First-principles data

Si(111) with one H bonded to every outermost Si atom, etch step (*Si)3SiF + HF(g) → (*Si)2SiF2 + *SiH (HF breaking the Si-Si back bond), in-plane supercell area: 1.15 nm2 by ωB97M-V//r²SCAN+rVV10 (remark: r2SCAN+rVV10 missed its lab check on barriers) -> activation energy from the adsorbed state 2.00 eV, transition-state energy vs. reactants at infinite separation 1.73 eV, reverse activation energy 2.39 eV
a-SiO₂ with a surface OH coverage of 4.1 per nm², reaction butanal → C4H8O* (in which the surface's O-Si bond parts), 1.45 nm² periodic slab model by HSE06-D3(BJ)//r²SCAN+rVV10 (remark: r2SCAN+rVV10 missed its lab check on barriers; one patch of a glass that a learned potential made; the slab has a lower form) -> activation barrier from the adsorbed state 2.03 eV, E_TS − E(separated reactants) 0.79 eV